r2SCAN+rVV10 gives the (100) surface of Sr2NiWO6 (space group I4/m) (11.2 Å film) (remark: not the ground state) a net spin moment of 0.20 Bohr magnetons per atom.
DFT-PBE predicts that a two-dimensional crystal of Br2CrGaS2 (space group Pmm2, No. 25) (2-layer) has a net spin moment of 0.50 Bohr magnetons per atom.
DFT (LDA) gives a (010)-oriented CoFe3 surface (space group Cmmm, No. 65) (d_slab = 4.0 Å) a net spin moment of 2.38 Bohr magnetons per atom.
DFT-r2SCAN gives the (010) surface of FeNiB2 (space group Pmc21) (3.9 Å film) a net spin moment of 0.54 Bohr magnetons per atom.
DFT-r2SCAN predicts that Au2NdSi2 (space group I4/mmm, No. 139) (remark: not the ground state) has a net spin moment of 0.64 Bohr magnetons per atom.
DFT-PBEsol predicts that Al6Co2Cu3Rh (space group Cmmm, No. 65) (remark: doubtful) has a net spin moment of 0.03 Bohr magnetons per atom.
DFT-PBE predicts that a film with its surfaces parallel to the (100) planes of Pd3Pt2 (roughly 8 Å in thickness, a {211} face of the cubic parent, outermost palladium substituted with ruthenium) has a net spin moment of 0.37 Bohr magnetons per atom.
DFT-PBEsol gives a (100)-oriented CoCuO4 surface (space group Cmmm, No. 65) (d_slab = 6.0 Å) (remark: doubtful) a net spin moment of 0.24 Bohr magnetons per atom.
DFT-HSE06 gives HfSe4V (space group P2_1/c, No. 14) a net spin moment of 0.18 Bohr magnetons per atom.
DFT-PBE gives a (001)-oriented Co2Fe surface (space group I4/mmm, No. 139) (d_slab = 21.3 Å) a net spin moment of 1.91 Bohr magnetons per atom.
DFT-PBEsol gives a (110) film of NiAl (about 14 Å thick, with Fe for the outermost Al) a net spin moment of 0.51 Bohr magnetons per atom.
LDA+U predicts that GdGe2Y (space group Amm2, No. 38) has a net spin moment of 1.81 Bohr magnetons per atom.
DFT-r2SCAN predicts that the (001) surface of NiFe (space group C2/m) (8.5 Å film) has a net spin moment of 1.81 Bohr magnetons per atom.
DFT-PBEsol predicts that BaO4RhSr (space group I4mm, No. 107) (remark: doubtful) has a net spin moment of 0.07 Bohr magnetons per atom.
DFT-PBEsol gives the (10-10) surface of MnNbP2 (space group P-3m1) (5.6 Å film) a net spin moment of 0.76 Bohr magnetons per atom.
DFT-PBEsol predicts that a (001)-oriented CoCu5 surface (space group P2/m, No. 10) (d_slab = 18.5 Å) has a net spin moment of 0.23 Bohr magnetons per atom.
revTPSS gives FeMnO8S2 (space group C2/m, No. 12) a net spin moment of 0.75 Bohr magnetons per atom.
WC predicts that HfO4V (space group Cmmm, No. 65) has a net spin moment of 0.17 Bohr magnetons per atom.
WC predicts that L12 Fe3Pt (space group Pm-3m) has a net spin moment of 1.99 Bohr magnetons per atom. Measurements on Fe3Pt (Pm-3m) find a saturation moment per atom of 2.2 μB (Cu3Au (L1_2) type, ordered, extrapolated to 0 K, magnetization).
DFT-PBEsol gives CrN2Ti (space group P-6, No. 174) a net spin moment of 0.05 Bohr magnetons per atom.
revPBE predicts that a (100)-oriented Fe2O3Sr surface (space group Cmmm, No. 65) (d_slab = 7.7 Å) has a net spin moment of 1.00 Bohr magnetons per atom.
PBE+D3(BJ) predicts that AlGaMnSe4 (space group R3m, No. 160) has a net spin moment of 0.64 Bohr magnetons per atom.
DFT-PBEsol predicts that a (010)-oriented CoPt2Rh surface (space group C2/m, No. 12) (d_slab = 5.4 Å) has a net spin moment of 0.89 Bohr magnetons per atom.
DFT-PBE gives a (101)-oriented LaMn2Si2 surface (space group I4/mmm, No. 139) (d_slab = 11.3 Å) a net spin moment of 0.90 Bohr magnetons per atom.
vdW-DF2 predicts that a film with its surfaces parallel to the (0001) planes of Ni (thickness of about 10 Å, with substitution of the outermost Ni by Co) has a net spin moment of 1.07 Bohr magnetons per atom.
r2SCAN+rVV10 predicts that a (001)-oriented CoNiRu surface (space group P2_1/m, No. 11) (d_slab = 12.3 Å) has a net spin moment of 1.07 Bohr magnetons per atom.
DFT-PBEsol predicts that Mn2Fe4CoNi (space group P4mm) has a net spin moment of 1.93 Bohr magnetons per atom.
DFT-PBE gives the (11-20) surface of MnTe (space group P63/mmc) (4.2 Å film) (remark: not the ground state) a net spin moment of 2.23 Bohr magnetons per atom.
optB88-vdW predicts that a (111)-oriented Co surface (space group Fm-3m, No. 225) (d_slab = 6.1 Å) has a net spin moment of 1.67 Bohr magnetons per atom.
DFT-PBE gives a two-dimensional crystal of Se4VW a net spin moment of 0.07 Bohr magnetons per atom.
PBE+D3(BJ) gives S3Se3Sn2V (space group Cm, No. 8) a net spin moment of 0.07 Bohr magnetons per atom.
DFT-PBE gives Fe2H2TiZr (space group Amm2, No. 38) a net spin moment of 0.09 Bohr magnetons per atom.